{"formula": "YSbSe3", "sg": "P21/m", "case": "Sb on Y's site, in the growth that favours it most", "xc": "r2SCAN+rVV10 with HSE06 band edges", "remark": "further charges may be stable", "defect formation energy at the valence band maximum (q = 0) [eV]": 0.01}
{"formula": "SmOs2", "sg": "P63/mmc", "case": "(10-11) surface, ending in half a plane of Os over SmOs", "xc": "r²SCAN", "E_vac − E_F [eV]": 3.15}
{"formula": "AlCuTeSe", "sg": "Cc", "case": "N substitutional on Se, defect formation energy minimized over growth conditions", "xc": "r2SCAN with HSE06 band edges", "formation energy for E_F in the middle of the band gap [eV]": 1.97}
{"formula": "In3AlAs4", "sg": "P-43m", "case": "(110) surface, ending in InAlAs2 over As, from the bulk band edges", "xc": "HSE06", "IP [eV]": 5.45}
{"formula": "AlN", "case": "S substitutional on N paired with a S substitutional on N", "xc": "HSE06", "complex binding energy for Fermi energy at the valence band edge (> 0 is attractive) [eV]": -0.59, "complex binding energy for Fermi energy at mid-gap (> 0 is attractive) [eV]": -0.59, "complex binding energy for Fermi energy at the conduction band edge (> 0 is attractive) [eV]": 0.16, "complex binding energy for neutral defects (> 0 is attractive) [eV]": 0.14}
{"formula": "Y8SiSe4S3(0001) slab", "sg": "R-3m", "case": "outermost layer 4 Se, subsurface 4 Y and, on the other side, outermost layer 4 Y, subsurface SiS3", "xc": "r²SCAN", "average surface energy of the two slab faces [J/m^2]": 1.30, "average isotropic surface stress (positive = tensile) [N/m]": 0.0}
{"formula": "BiSiSe3", "sg": "R-3", "case": "Sb substitutional on Se, defect formation energy minimized over growth conditions", "xc": "r2SCAN+rVV10 with HSE06 band edges", "remark": "further charges may be stable", "formation energy for E_F in the middle of the band gap [eV]": 0.36}
{"formula": "Al3Ag2Sr(0001) slab", "sg": "P6/mmm", "case": "outermost layer SrAg2, subsurface 3 Al", "xc": "r²SCAN", "E_vac − E_F [eV]": 3.58}